Task: estimate the DD-PBE0 on HSE06 geometries result for the Ti(Si)–V(Si) pair in 4H-SiC (4H polytype, charge -2, spin 1, on the hexagonal site of Si and the quasi-cubic site of Si, about Cs symmetry, nucleus: Si with 4 C at 1.84 to 1.90 Å, 3.7 Å from the atom with the most spin, mean of 2 alike) (remark: the isotropic part lacks core polarization).
Answer: A_iso(²⁹Si) 10.5 MHz and silicon-29 dipolar hyperfine coupling constant (A∥ − A_iso)/2 -0.43 MHz

Task: estimate the transition-state theory on HSE06-D3(BJ)//r²SCAN+rVV10 result for the reaction MoF6 → MoF5* + F* (opening one of the surface's Si-N bonds) on a-Si3N4 with 4.3 NH2/nm² and 4.3 NH/nm² (surface cell area 1.16 nm², p = 10 Pa) (remark: r2SCAN+rVV10 missed its lab check on sticking probabilities; its edge-sharing tetrahedra may be unusually reactive; one patch of a glass that a learned potential made; the slab has a lower form; with estimated vibrations).
Answer: activation energy for reaction out of the adsorbed state from the Arrhenius equation at 250 °C 0.56 eV, common logarithm of the forward reaction rate coefficient (per second, from the adsorbed state) at 250 °C 7.6, log10 of the back-reaction rate constant in s⁻¹ at 250 °C 0.1 and lg(rf / s⁻¹) per site, reverse reaction excluded, T = 250 °C 3.8

Task: estimate the PBE0-D3(BJ)//ωB97X-D3(BJ) result for gaseous Rh(NH3) (name: amminerhodium) (remark: not checked against measurements; more diffuse functions might bind the anion more; the ion is at best metastable).
Answer: vertical detachment energy of the anion 0.31 eV

Q: What does ωB97M-V//ωB97X-D3(BJ) give for the reaction GeHBr(g) + e⁻ → GeBr(g) + H⁻(g) (remark: not checked against measurements)?
A: The thermodynamic threshold energy at 0 K is 1.99 eV.

Q: What does r²SCAN+rVV10 give for ferroelectric t-PbTiO3(001) (P4mm) between (001)-oriented platinum plates with no voltage across them (25 cation planes thick, ending in TiO2, fcc Pt strained to fit the film, abrupt single-domain model, planes counted from the interface that the polarization points away from) (remark: not checked against measurements)?
A: The mean cation Bader charge q_Bader in cation plane 25 is 2.12 e.

Q: What does HSE06 on r²SCAN geometries give for a Ga atom (bonded to 5 O; to 4 O without the defect; 2.59 Å from the defect) at interstitial H (charge -1; as a hydroxyl; nearest metals Ga at 2.3 Å, In at 2.4 Å, Ga at 2.6 Å, Zn at 2.6 Å and In at 2.6 Å) in amorphous In-Ga-Zn oxide (In:Ga:Zn = 1:2:1) (remark: such values missed their lab check; a learned potential made the glass; metals trap two of the electrons, and in HSE06 such forms are almost never as stable as charge +1; includes a lasting rearrangement of the glass)?
A: The gallium-71 quadrupolar coupling C_Q is 12.1 MHz.

Task: estimate the r2SCAN meta-GGA result for AuCu3-type YSn3 (Pm-3m) (remark: not checked against measurements; the phonons aren't converged).
Answer: EPC constant λ 1.33, electron–phonon transport coupling parameter 1.45 and Allen-Dynes logarithmic average phonon frequency 6.94 meV

Task: estimate the scalar-relativistic r²SCAN result for an isolated system of one neutral cadmium atom and one neutral iridium atom (lowest electronic state found, interaction energy divided by the bare nuclear Coulomb repulsion) (remark: not checked against measurements).
Answer: Coulomb screening factor for atoms 0.9 Å apart 0.00761 and Coulomb screening factor for atoms 1 Å apart 0.00529

Q: What does r2SCAN meta-GGA give for an O atom (bonded to 1 In and 2 Ga; 2.64 Å from the defect) at interstitial H (charge -1; as a hydroxyl; nearest metals Zn at 2.5 Å, Ga at 2.5 Å, Ga at 2.6 Å, Ga at 2.8 Å and Ga at 3.2 Å) in amorphous In-Ga-Zn oxide (In:Ga:Zn = 2:3:1) (remark: not checked against measurements; a learned potential made the glass; metals trap two of the electrons, and in HSE06 such forms are almost never as stable as charge +1; without the cell's charged background, about 0.2 eV higher per unit of positive charge; with the core hole its sign may differ)?
A: The initial-state oxygen 1s core-electron binding energy minus its mean value in the film without defects is -0.04 eV and the defect-induced initial-state shift in the O 1s binding energy of the same atom is 0.42 eV.

Task: estimate the LAK with a full core hole on r²SCAN geometries result for an O atom (of a hydroxyl; neighbours Zn at 1.94 Å (which has 4 O), Zn at 2.22 Å (5 O), In at 2.26 Å (6 O); H at 0.991 Å; 0.99 Å from the defect) at interstitial H (charge +1; as a hydroxyl; nearest metals Zn at 2.2 Å, Zn at 2.3 Å, Zn at 2.4 Å, In at 2.8 Å and In at 2.9 Å) in amorphous In-Ga-Zn oxide (In:Ga:Zn = 5:1:6) (remark: such values missed their lab check; a learned potential made the glass).
Answer: shift in the O K-edge absorption threshold with respect to the same atom without the defect 1.90 eV and shift in the center of gravity of the O K-edge absorption relative to the same atom without the defect 0.82 eV

Task: estimate the B3LYP-D4/C-PCM result for the third transition state in the aqueous cleavage of the Si-Ge bond of Si(GeH3)(OH)2-GeH3 (a cluster model of SiGe) by F⁻ with NH4⁺ (3 further explicit waters, etchant at 1 mol/L, its parts already together, associative path; at this point: H transfer).
Answer: Si-Ge bond distance (bond to the leaving group) 4.069 Å and imaginary frequency (absolute value) 1302 cm^-1

Q: What does r²SCAN+rVV10 give for a single ruthenium adatom on W(110) whose surface layer is a quarter Al (remark: not checked against measurements; the added element's arrangement is assumed)?
A: The activation energy for adatom hopping along the easiest direction is 1.201 eV.